First-principles data

At the r²SCAN level, orthorhombic CaLa2Pd [Cmcm, no. 63] shows a mean Bader basin volume (Ca) of 18.5 Å³, a mean Bader basin volume (La) of 37.7 Å³ and a mean Bader basin volume (Pd) of 36.2 Å³. According to r2SCAN+U, rhombohedral ZnCoF6 [R-3, no. 148] has a mean Bader basin volume (Zn) of 8.3 Å³, a mean Bader basin volume (Co) of 6.2 Å³ and a mean Bader basin volume (F) of 12.6 Å³. According to r2SCAN+rVV10, tetragonal Ba2PtBiN [P4/mmm, no. 123] has a mean Bader basin volume (Ba) of 26.9 Å³, a mean Bader basin volume (Pt) of 27.9 Å³, a mean Bader basin volume (Bi) of 44.3 Å³ and a mean Bader basin volume (N) of 13.7 Å³. According to r²SCAN, CoCrSe3 [Cmc21] has a mean Bader basin volume (Co) of 10.9 Å³, a mean Bader basin volume (Cr) of 10.6 Å³ and a mean Bader basin volume (Se) of 23.6 Å³.